crystal & theory & remark & energy of the singlet relative to the triplet [kJ/mol] \\
\hline
gaseous RuH(OH)Cl4 & PBE0-D3(BJ)//ωB97X-V & the singlet is spin-contaminated, so the true gap may be twice this; a structure keeps a stray imaginary mode; spin-contaminated; a species has a lower, rearranged form & 14.6 \\
gaseous IrOCl(CO)2 & ωB97M-V//ωB97X-D3(BJ) & a ground state's spin is unsure; strong spin-orbit coupling is left out & 20.2 \\